Calculated properties

Within r²SCAN, a neutral Al interstitial in V4AlSe8 (space group F-43m) (26-atom cell, from the pure elements) (remark: doubtful: the cells may be in different spin or electronic states, so their differences needn't come from the stated change) is found to have a formation energy of 0.24 eV.